Calculated properties

| crystal | system | theory | remark | result |
|---|---|---|---|---|
| the aqueous oxidation of the Si-Si bond of SiH(SiH3)2-SiH3 (a cluster model of silicon) by H2SO5 | 3 further explicit waters, etchant at 1 mol/L, its parts already together, one-step oxidation | ωB97M-V/SMD//B3LYP-D4 | this method missed its lab check; probably too high, as this functional overestimates saddles with a long O-O bond | Gibbs energy barrier at 25 °C (largest rise from the reactants or any minimum reached first) 136.0 kJ/mol; log10 of the Eyring rate per bond in s⁻¹ (25 °C, 1 mol/L of preassociated etchant) -11.0 |
| beta-Si3N4 | Tc-on-Si substitution (Tc_Si), in its lowest form at each charge | hybrid DFT (HSE06) | the supercell may bias an open shell's anisotropy; not checked against measurements | transition level above the valence band top at a hydrostatic volume change of -1.5% (+1/0) 1.702 eV; transition level above the valence band top at a hydrostatic volume change of +1.5% (+1/0) 1.659 eV; transition level above the valence band top at -2% biaxial strain in the (001) plane (+1/0) 1.685 eV; transition level above the valence band top at +2% biaxial strain in the (001) plane (+1/0) 1.662 eV; transition level above the valence band top at -1% strain under uniaxial stress along [100] in the most favourable orientation (+1/0) 1.680 eV; transition level above the valence band top at +1% strain under uniaxial stress along [100] in the most favourable orientation (+1/0) 1.681 eV |
| one Mo-for-Si substitution 3.1 Å deep in PtSi(011) with Si termination | axes b < a < c, Mo relaxes off the site | r²SCAN+rVV10 on rescaled rev-vdW-DF2 geometries | the same calculation in rev-vdW-DF2 missed its lab check on pure metals; a host atom moved far off its site | substitution energy (Mo taken from solid Mo, Si returned to solid Si) 2.59 eV; segregation energy (from the like site 5.1 Å deep, negative if this site is favored) -0.74 eV |
| an extra O atom in amorphous WN | in one cell, at the most stable site, with nearby atoms W 2.08, W 2.10, W 2.12, W 2.18 Å away | DFT (r2SCAN) | a learned potential made the glass | vibrational frequency of O in the fixed host (lowest of three modes) 402 cm⁻¹; vibrational frequency of O in the fixed host (middle of three modes) 521 cm⁻¹; vibrational frequency of O in the fixed host (highest of three modes) 623 cm⁻¹ |
| Si3Ge (space group P-4m2) with 4.17% of the Si atoms replaced by As (1.5×10²¹ cm⁻³) | ordered alloy, periodic array of neutral dopants, site beside 2 Si and 2 Ge, at the undoped r2SCAN lattice, site symmetry mm2, no spin-orbit coupling | LAK on r²SCAN geometries | not checked against measurements; another form is close in energy, and other methods may prefer it; the sampled k-points may miss some valleys | Fermi level above the conduction band edge 0.442 eV |
| clean TiN(100) | reaction [C4H3S]* + Ru(tmm)(CO)3 → [C4H3S]Ru(tmm)(CO)2* + CO (Ru(tmm)(CO)3 = tricarbonyl(trimethylenemethane)ruthenium) at a full inhibitor layer of thiophene (bound by thiophene → C4H3S* + ½ H2; 3.9 per nm²), less one molecule per cell,, 1.78 nm² cell, gas at 10 Pa | transition-state theory on rev-vdW-DF2//r²SCAN+rVV10 | not checked against measurements; an unconfirmed saddle; other bonds change too; with estimated vibrations | log10 of the reverse rate constant in s⁻¹ (250 °C) 5.5 |
| gas-phase reaction AlCl2(NiPr2) → AlHCl2 + iPrN=CMe2 | - | PBE0-D3(BJ) | - | magnitude of the transition state's imaginary frequency 586 cm-1; C-H distance in the transition state (breaking bond) 1.720 Å; Al-N distance in the transition state (breaking bond) 1.897 Å; Al-H distance in the transition state (forming bond) 1.671 Å |
| clean (0001) surface of cobalt | reaction MoO2Cl2 → MoOCl2* + O*, 0.84 nm² cell | optB88-vdW//r²SCAN+rVV10 | not checked against measurements; the product is barely a minimum | reaction energy (from the separated reactants to the adsorbed products) -1.62 eV |